Computed values

Formula	Symmetry	System	Theory	Remark	Conduction band minimum below the vacuum level [eV]	expt.
rhombohedral Bi2SSeTe	#160	sheet, 2-layer stack	PBE+D3	doubtful	5.28	-
orthorhombic hafnium oxide	#61	(001)-oriented surface, 5.1 Å thick layer	PBE	-	4.06	HfO2 (phase not stated): electron affinity = 2.7 eV
CuPt-ordered AsGa2P	#160	(11-20)-oriented surface, 3.9 Å thick layer	HSE06@PBE	-	3.41	-
trigonal GaN3Sc2	#164	(10-10)-oriented surface, 8.2 Å thick layer	PBE	-	3.42	-
monoclinic As2GeOSi	#9	(010)-oriented surface, 12.7 Å thick layer	PBEsol	-	4.38	-
B2NP	-	sheet	HSE06	-	2.78	-
InGaS3	R3c	(11-20) surface, 12.7 Å film	PBEsol	-	5.17	-
aluminum nitride	-	sheet	LDA	-	2.70	-